Simulation summary

According to HSE06, Zn$_5$CdS$_4$Se$_2$ (P3m1) has a calculated smallest direct gap of 2.460 eV, a hole mass (harmonic mean over directions) of 0.415 m_e, a shear modulus (Hill average) of 28.69 GPa, a Young's modulus (Hill average) of 75.30 GPa, an elastic constant C11 of 106.6 GPa and an elastic constant C12 of 50.26 GPa.